First-principles data

1. SrAgSi3 [I4mm]: r²SCAN Sr 4d partial density of states at the Fermi level per eV per Sr atom 0.13, Ag 4d partial density of states at the Fermi level per eV per Ag atom 0.047, Si 3p partial density of states at the Fermi level per eV per Si atom 0.23
2. TaMnRuPt [#47]: r²SCAN Ta 5d partial density of states at the Fermi level per eV per Ta atom 0.69, Mn 3d partial density of states at the Fermi level per eV per Mn atom 0.59, Ru 4d partial density of states at the Fermi level per eV per Ru atom 0.34, Pt 5d partial density of states at the Fermi level per eV per Pt atom 0.22
3. Nb<sub>8</sub>Co<sub>2</sub>RhSb<sub>4</sub> [#121]: r²SCAN Nb 4d partial density of states at the Fermi level per eV per Nb atom 0.87, Co 3d partial density of states at the Fermi level per eV per Co atom 1.04, Rh 4d partial density of states at the Fermi level per eV per Rh atom 0.40, Sb 5s partial density of states at the Fermi level per eV per Sb atom 0.010, Sb 5p partial density of states at the Fermi level per eV per Sb atom 0.13
4. titanium(II) oxide [#6]: r2SCAN+U Ti 3d partial density of states at the Fermi level per eV per Ti atom 0.13, O 2p partial density of states at the Fermi level per eV per O atom 0.014
5. Ti<sub>3</sub>Ga<sub>2</sub>N [#213]: r²SCAN Ti 3d partial density of states at the Fermi level per eV per Ti atom 1.06, Ga 4s partial density of states at the Fermi level per eV per Ga atom 0.017, Ga 4p partial density of states at the Fermi level per eV per Ga atom 0.14, N 2p partial density of states at the Fermi level per eV per N atom 0.066
6. Na<sub>2</sub>CeInSe<sub>4</sub> [#10]: r2SCAN+rVV10 Ce 5d partial density of states at the Fermi level per eV per Ce atom 0.043, Ce 4f partial density of states at the Fermi level per eV per Ce atom 2.36, In 5s partial density of states at the Fermi level per eV per In atom 0.086, In 5p partial density of states at the Fermi level per eV per In atom 0.002, Se 4p partial density of states at the Fermi level per eV per Se atom 0.013
7. Y<sub>2</sub>Pd<sub>9</sub>In [#123]: r²SCAN Y 4d partial density of states at the Fermi level per eV per Y atom 0.24, Pd 4d partial density of states at the Fermi level per eV per Pd atom 0.40, In 5s partial density of states at the Fermi level per eV per In atom 0.045, In 5p partial density of states at the Fermi level per eV per In atom 0.11
8. Au<sub>14</sub>SnGe [#38]: r²SCAN Au 5d partial density of states at the Fermi level per eV per Au atom 0.079, Sn 5s partial density of states at the Fermi level per eV per Sn atom 0.093, Sn 5p partial density of states at the Fermi level per eV per Sn atom 0.43, Ge 4s partial density of states at the Fermi level per eV per Ge atom 0.076, Ge 4p partial density of states at the Fermi level per eV per Ge atom 0.43